{"formula": "reaction [Al(C2O4)(H2O)4]⁺ + C2O4²⁻ ⇌ [Al(C2O4)2(H2O)2]⁻ + 2 H2O in aqueous solution", "case": "ligand, in any protonation state: oxalate", "xc": "ωB97M-V/C-PCM//B3LYP-D4 with no outer waters", "remark": "the same calculation in ωB97M-V/SMD missed its lab check", "log K for binding at 25 °C": 29.5}
{"formula": "reaction of [Cu(H2O)6]²⁺ with H3SiO4⁻ in water to give [Cu(H3SiO4)(H2O)5]⁺ and H2O", "case": "ligand, in any protonation state: silicate", "xc": "r2SCAN-D4/SMD//B3LYP-D4 with 12 explicit outer waters", "remark": "the same calculation in ωB97M-V/SMD missed its lab check; the method's mean absolute error on like measurements is 1.9 log units", "log K for binding at 25 °C": 5.7}
{"formula": "reaction [Zn(H2O)6]²⁺ + C4H5NO4²⁻ ⇌ [Zn(C4H5NO4)(H2O)3] + 3 H2O in aqueous solution", "case": "ligand, in any protonation state: L-aspartate", "xc": "ωB97M-V/C-PCM//B3LYP-D4 with no outer waters", "remark": "the same calculation in ωB97M-V/SMD missed its lab check", "log K for binding at 25 °C": 25.6}
{"formula": "reaction of [Pb(H2O)6]²⁺ with C6H4N3⁻ in water to give [Pb(C6H4N3)(H2O)5]⁺ and H2O", "case": "ligand, in any protonation state: benzotriazole", "xc": "LC-ωPBE-D3(BJ)/SMD//B3LYP-D4 with no outer waters", "remark": "the same calculation in ωB97M-V/SMD missed its lab check; the method's mean absolute error on like measurements is 8.8 log units", "log K for binding at 25 °C": 6.0}
{"formula": "reaction of [Hg(H2O)6]²⁺ with NO3⁻ in water to give [Hg(NO3)(H2O)5]⁺ and H2O", "case": "ligand, in any protonation state: nitrate", "xc": "ωB97M-V/SMD//B3LYP-D4 with no outer waters", "remark": "this method missed its lab check; the method's mean absolute error on like measurements is 8.1 log units", "log K for binding at 25 °C": 1.2, "Δ_rG° at 25 °C [kJ/mol]": -7.1}
{"formula": "[Ru(H2O)6]³⁺ + NO2⁻ ⇌ [Ru(NO2)(H2O)5]²⁺ + H2O in water", "case": "ligand, in any protonation state: nitrite", "xc": "ωB97M-V/C-PCM//B3LYP-D4 with no outer waters", "remark": "the same calculation in ωB97M-V/SMD missed its lab check", "log K for binding at 25 °C": 21.5}
{"formula": "NH2OH binding to [Zn(H2O)6]²⁺ in water (giving [Zn(NH2OH)(H2O)5]²⁺ + H2O)", "case": "ligand, in any protonation state: hydroxylamine", "xc": "DLPNO-CCSD(T)/CBS//B3LYP-D4 plus ωB97M-V/SMD solvation with no outer waters", "remark": "the same calculation in ωB97M-V/SMD missed its lab check; the method's mean absolute error on like measurements is 9.5 log units; a structure keeps a stray imaginary mode", "log K for binding at 25 °C": 1.2}
{"formula": "formation of [Zn(C3H4N2)(OH)(H2O)3]⁺ from [Zn(H2O)6]²⁺ and C3H3N2⁻ with release of 2 H2O in aqueous solution", "case": "ligand, in any protonation state: pyrazole", "xc": "ωB97M-V/C-PCM//B3LYP-D4 with no outer waters", "remark": "the same calculation in ωB97M-V/SMD missed its lab check", "log K for binding at 25 °C": 14.6}
{"formula": "aqueous-phase ligand exchange between [WF6(H2O)] and F⁻ yielding [WF7]⁻ + H2O", "xc": "PBE0-D3(BJ)/SMD//B3LYP-D4 with no outer waters", "remark": "the same calculation in ωB97M-V/SMD missed its lab check; the method's mean absolute error on like measurements is 8.8 log units", "log K for binding at 25 °C": 24.7}
{"formula": "the aqueous equilibrium [Sc(H2O)7]³⁺ + NH3 ⇌ [Sc(NH3)(H2O)7]³⁺", "xc": "r2SCAN-D4/SMD//B3LYP-D4 with no outer waters", "remark": "the same calculation in ωB97M-V/SMD missed its lab check; the method's mean absolute error on like measurements is 8.8 log units", "log K for binding at 25 °C": 2.2}
{"formula": "reaction of [Ni(H2O)6]²⁺ with CH3O3S⁻ in water to give [Ni(CH3O3S)(H2O)5]⁺ and H2O", "case": "ligand, in any protonation state: methanesulfonate", "xc": "ωB97M-V/SMD//B3LYP-D4 with no outer waters", "remark": "this method missed its lab check; the method's mean absolute error on like measurements is 8.1 log units", "log K for binding at 25 °C": 3.1, "Δ_rG° at 25 °C [kJ/mol]": -17.9}
{"formula": "[In(H2O)6]³⁺(aq) + C4H4O6²⁻(aq) ⇌ [In(C4H4O6)(H2O)4]⁺(aq) + 2 H2O", "case": "ligand, in any protonation state: L-tartrate", "xc": "r2SCAN-D4/SMD//B3LYP-D4 with no outer waters", "remark": "the same calculation in ωB97M-V/SMD missed its lab check; the method's mean absolute error on like measurements is 8.8 log units", "log K for binding at 25 °C": 15.4}